First-principles data

When a (100) film of NiAgZn4 (about 13 Å thick ({001} on the underlying tetragonal axes), with Li for the outermost Zn) is calculated with HSE06 (remark: doubtful), the work function is 3.0 eV.
We ran PBEsol on a (110) film of Ti4CuZn (~10 Å thick, outermost Cu replaced by Ni) (remark: doubtful: the cells may be in different spin or electronic states, so their differences needn't come from the stated change) and found that its work function is 4.0 eV.
We ran vdW-DF3-opt1 on cubic CoNiAs(110) (F-43m) (film thickness 7.6 Å) and found that its work function is 4.9 eV.
We ran r2SCAN on the (10-10) surface of SrPtIn (P-62m) (6.6 Å film) and found that its work function is 2.6 eV.
When orthorhombic TaNiGe(001) (Pnma) (film thickness 3.6 Å) is calculated with r2SCAN, the work function is 4.1 eV.
We ran PBEsol on a (110) film of Y8RuCu2 (approximately 10 Å thick, indexed in the ordered unit cell, with La on the outermost Y sites) and found that its work function is 3.0 eV.
When the (100) surface of CaPtCuGa2 (I-4m2) (4.1 Å film) is calculated with HSE06, the work function is 3.7 eV.
We ran r2SCAN on monoclinic La3Pd2Sn4(010) (C2/m) (film thickness 9.4 Å) and found that its work function is 3.6 eV.
We ran mBEEF on the (110) surface of ZrPtPdIn (F-43m) (4.6 Å film) and found that its work function is 4.2 eV.
When tetragonal Fe3GaAl2(110) (P4/mmm) (film thickness 8.1 Å) is calculated with PBEsol, the work function is 4.7 eV.
We ran SOGGA on tetragonal Zr2Co2Al(100) (P4/mbm) (film thickness 6.9 Å) and found that its work function is 3.5 eV.
We ran HSE12 on tetragonal CaRuP(100) (P4/nmm) (film thickness 12.1 Å) and found that its work function is 3.0 eV.
When a (101) film of NiCuIn4 (t_film ≈ 7 Å, surface ∥ parent {111}_cubic, outermost In → Al) is calculated with HISS, the work function is 3.9 eV.
We ran r2SCAN on hexagonal NaGeSb(10-10) (P6_3mc) (film thickness 10.4 Å) and found that its work function is 3.8 eV.
When the (100) surface of LaIrSbO (P4/nmm) (6.3 Å film) is calculated with HSE06, the work function is 3.6 eV.
We ran LDA on tetragonal LaAg2Zn2(100) (I4/mmm) (film thickness 4.3 Å) and found that its work function is 4.0 eV.
When monoclinic V2Mo5(100) (C2/m) (film thickness 9.6 Å) is calculated with PBEsol, the work function is 4.2 eV.
We ran rev-vdW-DF2 on tetragonal TiTaMoAl(110) (P4mm) (film thickness 4.6 Å) and found that its work function is 5.1 eV.
We ran HSE06 on orthorhombic La3Pt3P2(110) (Cmcm) (film thickness 7.8 Å) and found that its work function is 3.6 eV.
When the (11-20) surface of VHfNbC3 (P3m1) (4.7 Å film) is calculated with r²SCAN+rVV10+SOC, the work function is 3.9 eV.
We ran PBEsol on the (010) surface of HfZrCu3 (Cmcm) (12.6 Å film) and found that its work function is 3.4 eV.
We ran r²SCAN+rVV10 on the (110) surface of RhNiCuZn (F-43m) (4.1 Å film) and found that its work function is 4.8 eV.
We ran PBEsol on tetragonal Ru2ZnAl3(101) (P4/mmm) (film thickness 8.7 Å) and found that its work function is 4.0 eV.
When rhombohedral YRhAl4Ge2(11-20) (R-3m) (film thickness 6.1 Å) is calculated with HSEsol, the work function is 4.4 eV.
We ran PBEsol on hexagonal ScPdSi(11-20) (P-6m2) (film thickness 4.2 Å) and found that its work function is 4.2 eV.
When the (001) surface of V2Ni13 (P-1) (12.3 Å film) is calculated with HSE06, the work function is 4.4 eV.
We ran r2SCAN on hexagonal YScPt(10-10) (P-62m) (film thickness 6.1 Å) and found that its work function is 3.0 eV.
We ran PBEsol on a (100) film of molybdenum monoboride (~8 Å thick, outermost Mo replaced by W) and found that its work function is 4.8 eV.
When tetragonal La2SnO(100) (P4/nmm) (film thickness 9.4 Å) is calculated with HSE06, the work function is 2.6 eV.
When monoclinic Sr2AuCu(100) (P2_1/m) (film thickness 11.5 Å) is calculated with PBEsol, the work function is 3.0 eV.
We ran GAM on a (010) film of Pd3Te2 (~11 Å thick, outermost Te replaced by Se) and found that its work function is 4.7 eV.
We ran BEEF-vdW on monoclinic Ag2CuIn4(110) (C2/m) (film thickness 12.2 Å) and found that its work function is 4.2 eV.